| Crystal | Symmetry | Case | Theory | Remark | Result |
|---|---|---|---|---|---|
| Sc2AlP | Cmcm | - | PET-OMat-S (machine-learned potential) | - | volume 20.0 A^3/atom |
| NaBaZr2O6 | P4/mmm, #123 | - | SevenNet-0 (machine-learned potential) | without LO-TO splitting | highest Γ-point phonon frequency 686 1/cm |
| Li2CaMgBr5Cl | P1, #1 | - | DFT (PBEsol) | - | ⟨ε∞⟩ 3.438; isotropically averaged refractive index n(λ → ∞) 1.854 |
| GeSi8C | R3m, #160 | at 4 GPa | hybrid DFT (HSE06) | - | computed Eg 0.00 eV |